CuSnSb in P3m1, #156, neutral interstitial Sn (Sn_{i}), 27 atoms per supercell
functional: r²SCAN
electronic DOS in a window of about ±0.4 eV centered on the Fermi energy: 0.424 states/eV per atom